Calculated properties

Compound & Symmetry & Functional & Remark & ω$_{max}$(Γ) [cm^-1] \\
\hline
MgSnN2 & R3m & PBEsol & without LO-TO splitting & 663 \\